First-principles data

When GeSiN2O (space group Cm) is calculated with HSE06@PBE, the computed min. direct gap is 4.914 eV.